Crystal; Symmetry; Method; Magnetic moment [μB/atom]
TeSe2; C2, no. 5; optB86b-vdW; 0.00
Sn2Bi2Te5; P-3m1, no. 164; r2SCAN meta-GGA; 0.00
InZrS3Cl; P21/m; r2SCAN+rVV10; 0.00
pyrite IrTe2; -; r2SCAN meta-GGA; 0.00